DFT results

Calculations on an O atom (bonded to 3 In; 3.44 Å from the defect) at interstitial H (charge -1; as a hydroxyl; nearest metals Ga at 2.4 Å, In at 2.8 Å, In at 2.8 Å, Ga at 2.9 Å and Zn at 2.9 Å) in low-density amorphous InGaZnO4 (5.53 g/cm³) with HSE06 on r²SCAN geometries (remark: such values missed their lab check; a learned potential made the glass; it may ionize in a larger cell; metals trap two of the electrons, and in HSE06 such forms are almost never as stable as charge +1; includes a lasting rearrangement of the glass) yield a quadrupole coupling C_Q of ¹⁷O of 5.04 MHz.